Simulation summary

The (100) surface of AgCuS in Cmcm (5.8 Å film) was studied in DFT (LDA), where its electron affinity equals 4.0 eV.